Computed values

Compound	System	Theory	Remark	Result
clean Ta(110) surface	surface Ta atom (bonded to 10 Ta, and to F of the adsorbate; 0.1 Å above the adsorbate-free surface's top heavy atom; one of 5 alike) beside reacted SF6 (split into FS (on Ta) and 5 × F (on Ta)), adsorption density 0.81 nm⁻²	RPBE ΔSCF on r2SCAN+rVV10 geometries	its lab check passed, but had no case like this; other products may be lower	core-level Ta 4f7/2 binding energy (from the Fermi level, calibrated to one measured line) 22.21 eV; core-level Ta 4f7/2 binding-energy shift (relative to the substrate's own line) 0.65 eV
bare, distorted (100) surface of cubic TaN	surface Ta atom (bonded to 5 N, and to O of the adsorbate; 0.1 Å below the adsorbate-free surface's top heavy atom; one of 4 alike) beside intact adsorbed RuO4, adsorption density 0.65 nm⁻²	r2SCAN ΔSCF on r2SCAN+rVV10 geometries	its lab check passed, but had no case like this; the thin slab distorts; the surface is metastable, as it has a lower form; partly dissociated, with a bond stretched by over 18%; may be in another magnetic state; the slab is probably too thin, so it may be 0.4 eV off; its calibration, in a metal, may not carry over; a bond of the surface opens	core-level Ta 4f7/2 binding energy (from the Fermi level, calibrated to one measured line) 24.46 eV